Compound; Symmetry; System; Functional; Remark; Result
Mg3IrCu; Cmcm, orthorhombic; (100)-oriented surface, 8.9 Å thick layer; GGA-PBEsol; -; surface energy σ 1.14 J/m2
Y2CoZn; Fm-3m, cubic; (110)-oriented surface, 7.2 Å thick layer; LDA; -; near-Fermi-level density of states (DOS, window half-width ≈ 0.2 eV) 0.917 states/eV per atom
CdZn4Se4Te; Imm2; -; EV93; -; calculated bandgap energy 1.26 eV
Si5C; P2/m, monoclinic; neutral vacancy on the Si sublattice (site 3 of 5), Si-rich case, periodic cell with 24 atoms; GGA-PBEsol; -; ΔE_f 1.05 eV
FeCo3Ni4; R3m; -; GGA-PBEsol; -; "a 2.449 Å; lattice parameter c 48.40 Å; ρ_calc 9.262 g/cm³; mean NN distance 2.445 Å; minimum nearest-neighbour distance 2.441 Å"
In8Te2Se3S3; Cm; -; r²SCAN+D3(BJ); -; volume per atom 30.1 Å³/atom
In5GaN6; R3, rhombohedral; C substituting for N (site 4 of 4), site fraction 1/12; BEEF-vdW; -; ΔE_sub 2.77 eV
Mg2Sc2Ir4B; I4/mmm, tetragonal; Sn substituting for Mg, site fraction 1/8; AM05; doubtful: it includes the strain energy of another functional's geometry; ΔE_sub 0.41 eV
In8Al; I4/mmm; (100) surface, 20.3 Å film; HISS; -; near-Fermi-level density of states (DOS, window half-width ≈ 0.2 eV) 0.402 states/eV per atom
Tl2InTiCl6; R-3, rhombohedral; -; GGA-PBEsol; -; "speed of sound (shear waves, polycrystal) 0.989 km/s; Debye temperature from elastic constants 108.8 K"
Zn3SeTe2; Pmm2; Sb substituting for Te (site 2 of 3), 1 in 8; HSE06; -; "calculated width of the largest electronic gap close to E_F 1.214 eV; calculated energy of the lowest unoccupied state relative to the highest occupied state 0.000 eV"
SrPbPt2F12; R-3m, rhombohedral; -; HSE06; -; "ρ_calc 6.872 g/cm³; mean NN distance 2.036 Å; a 7.329 Å; lattice parameter c 14.23 Å; mean Pb–neighbor distance (12 nearest neighbors) 2.770 Å; mean Sr–neighbor distance (12 nearest neighbors) 2.733 Å"
Mg5SeTe4; I-4m2, tetragonal; -; GGA-PBEsol; -; volume per atom 31.8 Å³/atom
SrLaRu2Ge2; P4mm, tetragonal; neutral Ru antisite on the La site, 24 atoms per supercell; AM05; -; near-Fermi-level density of states (DOS, window half-width ≈ 0.4 eV) 0.772 states/eV per atom
Co4NiCu; P3m1, trigonal; -; r²SCAN; -; volume per atom 10.8 Å³/atom
RhSn4; P4/nbm; (101) surface, 8.5 Å film; r²SCAN; -; electron work function 4.43 eV